Computed values

compound & space group & case & method & result & experiment \\
\hline
Nb$_{3}$Se$_{2}$ & P$\bar{3}$m1, #164 & - & r²SCAN+D4 & bulk modulus B$_{0}$ 64 GPa & - \\
Pr3ErO6 (praseodymium erbium oxide) & R-3 & point defect V_O^{0}, O-rich & r²SCAN & formation energy 6.7 eV & - \\
Na3GaS3 & P21/c & - & r²SCAN & elastic shear modulus 11 GPa; E-modulus 30 GPa & - \\
NaNd(CO$_{3}$)$_{2}$ & Pmc2$_{1}$, #26 & - & r²SCAN & self-trapped hole (STH) binding energy 1.13 eV; ε$_{STH}$ − ε$_{VBM}$ 2.81 eV & - \\
NdCuS$_{2}$ & P2$_{1}$/c, #14 & neutral S-site vacancy, S-rich regime & r²SCAN+rVV10 & formation energy 3.6 eV & - \\
Bi2MgSnO6 & P21/c & - & r²SCAN & bulk modulus B$_{0}$ 146 GPa & - \\
BaLa2ZnO5 & I4/mcm & - & HSE & formation energy per atom -2.9 eV/atom & - \\
Ca$_{12}$Al$_{14}$O$_{33}$ & I$\bar{4}$, #82 & start: r²SCAN & G0W0 from r²SCAN & minimum direct G0W0 band gap (r2SCAN starting point) 4.02 eV; lowest direct bandgap relative to the fundamental bandgap (one-shot GW from r2SCAN) 0.00 eV & Ca12Al14O33 (C12A7 cage structure, I-43d): optical gap = 5.0 eV (approximate value) \\
Sn$_{2}$Sb$_{2}$Te$_{4}$S & P$\bar{3}$m1, #164 & - & r²SCAN+rVV10 & magnetic moment per atom 0.0 μ_B/atom & - \\
Tb2PbTe & I41/amd & - & r²SCAN & formation energy per atom -1.2 eV/atom & - \\
NaCa$_{7}$V$_{8}$O$_{16}$ & C2/m, #12 & - & HSE & ρ$_{calc}$ 4.41 g/cm³; ΔE vs. competing phases 20 meV atom⁻¹ & - \\
Ca$_{2}$IrSi & Amm2, #38 & - & r²SCAN & cell volume per atom 24 Å³/atom & - \\